First-principles data

At the r2SCAN level, an O atom (bonded to 1 In and 2 Ga; 3.94 Å from the defect) at interstitial H (charge -1; as a hydroxyl; nearest metals Ga at 2.4 Å, In at 2.5 Å, In at 2.8 Å, In at 3.2 Å and Zn at 3.3 Å) in amorphous InGaZnO4 (cooled at 3 K/ps) (remark: such values missed their lab check; a learned potential made the glass; it may ionize in a larger cell; metals trap two of the electrons, and in HSE06 such forms are almost never as stable as charge +1; includes a lasting rearrangement of the glass) shows a quadrupole coupling C_Q of ¹⁷O of 2.04 MHz and a field-gradient asymmetry η of 0.09.